DFT results

Mn3PdN antiperovskite, ISPIN = 1 by r2SCAN (remark: doubtful: it includes the strain energy of another functional's geometry) => energy relative to the ferromagnetic start 1132 meV per Mn atom
MnB4 (Immm, orthorhombic), ISPIN = 1 by r2SCAN (remark: doubtful: it includes the strain energy of another functional's geometry) => energy relative to the ferromagnetic start 124.3 meV per Mn atom
MnWO4 (Cmmm, orthorhombic), ISPIN = 1 by revPBE (remark: doubtful: it includes the strain energy of another functional's geometry) => energy relative to the ferromagnetic start 1420 meV per Mn atom
MnSeO4 (Cmcm), no spin by PBE+U (remark: doubtful: it includes the strain energy of another functional's geometry) => energy relative to the ferromagnetic start 3945 meV per Mn atom
Ba2Mn2OSe2F2 (I4/mmm, tetragonal), ISPIN = 1 by LDA+U (remark: doubtful: it includes the strain energy of another functional's geometry) => energy relative to the ferromagnetic start 2930 meV per Mn atom
perovskite CaMnO3 (Pnma, orthorhombic), ISPIN = 1 by LDA (remark: doubtful: it includes the strain energy of another functional's geometry) => energy relative to the ferromagnetic start 563.5 meV per Mn atom
hexagonal MnSb, ISPIN = 1 by PBEsol (remark: doubtful: it includes the strain energy of another functional's geometry) => energy relative to the ferromagnetic start 311.1 meV per Mn atom
LaMnSi (P4/nmm, tetragonal), AFM, alternating (100) planes by LDA (remark: doubtful: it includes the strain energy of another functional's geometry) => energy relative to the ferromagnetic start 111.5 meV per Mn atom
C14 ZrMn2 (P63/mmc, hexagonal), AFM, alternating (11-20) planes by LDA (remark: doubtful: it includes the strain energy of another functional's geometry) => energy relative to the ferromagnetic start -3.93 meV per Mn atom
Mn6GaSn (P-6m2, hexagonal), ISPIN = 1 by vdW-DF (remark: doubtful: it includes the strain energy of another functional's geometry) => energy relative to the ferromagnetic start 205.7 meV per Mn atom
Sr2MnO3Cl (P4/nmm, tetragonal), AFM, alternating (100) planes by rSCAN (remark: doubtful: it includes the strain energy of another functional's geometry) => energy relative to the ferromagnetic start 13.28 meV per Mn atom
alpha-MnTe, ISPIN = 1 by PBE (remark: doubtful) => energy relative to the ferromagnetic start 491.5 meV per Mn atom
defect chalcopyrite MnGa2S4, ISPIN = 1 by PBEsol => energy relative to the ferromagnetic start 1561 meV per Mn atom
L12 MnPt3, ISPIN = 1 by PBE (remark: doubtful: it includes the strain energy of another functional's geometry) => energy relative to the ferromagnetic start 1466 meV per Mn atom
MnSe (F-43m, cubic), AFM, alternating (111) planes by AM05 (remark: doubtful: it includes the strain energy of another functional's geometry) => energy relative to the ferromagnetic start -258.7 meV per Mn atom
Mn3AlC (Pm-3m, cubic), ISPIN = 1 by TPSS (remark: doubtful: it includes the strain energy of another functional's geometry) => energy relative to the ferromagnetic start 187.8 meV per Mn atom